Computed values

| crystal | symmetry | functional | magnetic moment [μ_B/atom] |
|---|---|---|---|
| IrRu2TaTiGeSi | No. 9 | DFT-r2SCAN | 0.00 |